r2SCAN+rVV10 gives GeS2 (space group Ibam) (remark: without LO-TO splitting) a top zone-centre optical mode of 455 cm⁻¹.